Computed values

crystal & space group & functional & average volume per atom [A^3/atom] \\
\hline
GeSi$_2$ & Imm2 & PET-MAD-S 1.6 (machine-learned potential) & 21.0 \\